amorphous gallium-zinc oxide (1:1 Ga:Zn), H atom (neighbours Zn at 2.05 Å (which has 3 O); nearest O at 2.64 and 2.89 Å; H at 0.764 Å) at an O vacancy holding two H (charge +1; as H2; the missing O was bonded to 2 Ga and 2 Zn; nearest metals Ga at 1.9 Å, Zn at 2.4 Å, Zn at 3.0 Å, Zn at 3.0 Å and Ga at 3.1 Å)
functional: r2SCAN
remark: not checked against measurements; a learned potential made the glass; this form is never the stable one in HSE06
¹H a_iso: -10.1 MHz
¹H A-tensor principal value (smallest by absolute value): 3.1 MHz
middle eigenvalue of the ¹H hyperfine matrix (ordered by magnitude): -16.5 MHz
strongest principal hyperfine coupling to the hydrogen-1 nucleus: -17.1 MHz